First-principles data

HISS run on threefold-coordinated Ge atom with one dangling bond and three O neighbours, near the interface between GeO2 and Ge(001), 3.7 Å into the amorphous GeO2 from interface 2, total charge +1, reaction: Ge-H + H on an anion → bare Ge + H2 (remark: one path at one site in one model; not checked against measurements) finished: energy of the initial state with respect to a lone neutral dangling bond, a free H2 molecule and a hole at the Ge VBM = -1.47 eV, E(TS) w.r.t. isolated neutral DB + gas-phase H2 + hole at E_VBM(Ge) = 0.09 eV, energy of the final state with respect to the bare neutral dangling bond, a free H2 molecule and a hole at the germanium valence band maximum = 0.06 eV
DFT-HSE06 run on near-interface trivalent germanium (two Ge back bonds, one O back bond), Al2O3 on Ge(001), 0.9 Å into the Ge from interface 1, the upper (001) face of Ge against Al2O3, total charge +1, reaction: Ge-H + H in a bond of the channel → bare Ge + H2 (remark: one path at one site in one model; the bonds that change differ from those named; not checked against measurements) finished: energy of the initial state with respect to a lone neutral dangling bond, a free H2 molecule and a hole at the Ge VBM = 0.62 eV, E(TS) w.r.t. isolated neutral DB + gas-phase H2 + hole at E_VBM(Ge) = 1.54 eV